We ran r2SCAN meta-GGA on Zr4C3 [Pm-3m] and found that its mass per unit volume is 6.43 g/cm³, its energy relative to competing phases is 133 meV atom⁻¹, its cohesion energy is 7.31 eV atom⁻¹ and its DOS(EF) is 0.26 per eV per atom.
When Ag1 Bi2 Ga1 O5 [P21] is calculated with r²SCAN+rVV10, the mass per unit volume is 8.38 g/cm³, the energy relative to competing phases is 63 meV atom⁻¹ and the cohesion energy is 4.17 eV atom⁻¹.
We ran r²SCAN+rVV10 on gallium antimonate [I41md] and found that its mass per unit volume is 6.62 g/cm³ and its cohesion energy is 4.74 eV atom⁻¹. Measurements on GaSbO4 (tetragonal, P42/mnm) find a density of 6.57 g/cm³ (powder, from lattice parameters, X-ray density).
We ran r2SCAN meta-GGA on Rh6 Sb1 Te15 [R3] and found that its mass per unit volume is 8.00 g/cm³, its energy relative to competing phases is -6 meV atom⁻¹, its cohesion energy is 3.56 eV atom⁻¹ and its DOS(EF) is 0.19 per eV per atom.
We ran r2SCAN meta-GGA on Ca1 Hf2 N4 Zn1 [Cm] and found that its mass per unit volume is 8.62 g/cm³ and its cohesion energy is 5.91 eV atom⁻¹.
When Bi1 F1 Ni1 O2 [P4mm] is calculated with r²SCAN+rVV10, the mass per unit volume is 8.20 g/cm³, the energy relative to competing phases is 80 meV atom⁻¹ and the cohesion energy is 4.42 eV atom⁻¹.
When Au2 Mo1 O6 Ru1 [Pm] is calculated with r2SCAN meta-GGA, the mass per unit volume is 7.27 g/cm³, the energy relative to competing phases is 127 meV atom⁻¹, the cohesion energy is 4.66 eV atom⁻¹ and the DOS(EF) is 0.24 per eV per atom.
We ran r2SCAN meta-GGA on Ga2 Ge1 Mg1 O6 [P21/c] and found that its mass per unit volume is 5.18 g/cm³, its energy relative to competing phases is 9 meV atom⁻¹ and its cohesion energy is 5.04 eV atom⁻¹.